compound, space group, functional, rigidity modulus [GPa], modulus of elasticity [GPa]
SrCaO₂, P4/mmm, DFT-r2SCAN, 68, 168